r2SCAN+D3(BJ) run on Hf2VSe4Te2 [C2/m], at p = 3 GPa finished: lattice parameter a = 13.90 Å, lattice constant b = 3.650 Å, unit cell dimension c = 8.711 Å, calculated density = 7.647 g/cm³, average nearest-neighbour interatomic distance = 2.629 Å, shortest Se–X distance (X in the first shell) = 2.548 Å
rMS-RPBEl run on ZrNiGe4 [P4/mmm], biaxial ε_∥ = -2%, (001) plane finished: density of states within about 0.2 eV of the Fermi energy = 0.401 states/eV per atom
r2SCAN meta-GGA run on BaRhO6I [P312], at p = 15 GPa (remark: doubtful: two programs disagree under PBEsol) finished: hole effective mass (harmonic mean over directions) = 3.679 m0
rVV10 run on C2N4O4Te3 [C2/c], +2.4% uniaxial strain along [010] finished: E_strain = 1.715 meV atom⁻¹, σ (uniaxial, tension positive) = 1.250 GPa
vdW-DF2 run on Pt2NiCuAl6 [P3m1] finished: density of states within about 0.2 eV of the Fermi energy = 0.195 states/eV per atom
DFT (PBEsol) run on SnHg5Se3TeS2 [Cm] finished: calculated density = 9.214 g/cm³, average nearest-neighbour interatomic distance = 2.736 Å, lattice parameter a = 13.38 Å, lattice constant b = 4.039 Å, unit cell dimension c = 11.36 Å, cell angle beta (conventional cell) = 114.5 °
vdW-DF3-opt1 run on Ta3Mo4 [R3m] (remark: doubtful: it includes the strain energy of another functional's geometry) finished: formation energy from the elements = -0.13 eV per atom
PET-OMat-S (machine-learned potential) run on Li10Zn4O9 [P42/nmc] finished: volume = 9.8 A^3/atom